DFT results

Task: estimate the DFT (r2SCAN) result for Mg3Ir4Sn (Im-3m).
Answer: volume 15.2 Å³ per atom